At the r²SCAN level, cubic SrNi₃O₄ (strontium nickel oxide) (Pm-3n) shows a cell volume per atom of 10.6 Å³ per atom.
According to DFT-LDA, trigonal MgS₂Se₂Zn₃ (P3m1) has a calculated largest energy gap near the Fermi level of 1.432 eV and a calculated E_LUMO − E_HOMO of 1.432 eV.
According to r²SCAN, a substitutional Bi impurity at the Ti site (4-fold site) in tetragonal BaTi₄O₆ (barium titanium oxide) (P4/mmm) (1-in-12 replacement) has a unit cell dimension c of 8.246 Å, an average distance from the impurity site to the 4 nearest atoms of 2.375 Å and a relative variation of the volume per atom of 3.601 %.
According to r²SCAN, the (110) surface of Rh4PdAl5 (P4/mmm) (6.3 Å film) has a mean nearest-neighbour distance of 2.548 Å, a separation of the film's two opposite outermost atomic planes of 4.365 Å and a minimum interatomic distance of 2.490 Å.